First-principles data

formula	case	theory	remark	result
an O vacancy with added 2 H near the interface of SiO2 on Si(001) (model 3)	0.4 Å into the amorphous SiO2 from interface 1	HSE	one site in one model; not checked against measurements	passivation reaction energy (negative if exothermic) exchanging atoms with H2 molecules (Fermi level at mid-gap of Si) -0.42 eV
O vacancy with 2 H added, near the interface between amorphous SiO2 and the amorphous InGaZnO4 beneath it (model 2)	within non-crystalline InGaZnO4, 3.2 Å from interface no. 1	HISS	one site in one model; the defect moves or rebonds away from this site; a lower state of another sort isn't counted; an unsure charge correction; a lower structure may be missing; the passivant doesn't stay bonded at the defect; not checked against measurements	passivation reaction energy (negative if exothermic) exchanging atoms with H2 molecules (Fermi level at mid-gap of amorphous InGaZnO4) -3.45 eV
H-decorated V_O near the interface of HfO2/SiO2/Si(001), model 2	depth 0.0 Å in the Si, upper (001) face against SiO2, interface 1	r²SCAN	one site in one model; not checked against measurements	passivation reaction energy (negative if exothermic) exchanging atoms with H2 molecules (Fermi level at mid-gap of Si) 0.53 eV